Simulation summary

r2SCAN predicts that the (010) surface of Rb2SrSn2Se4 in C2/m (4.2 Å film) has an electron affinity of 3.2 eV.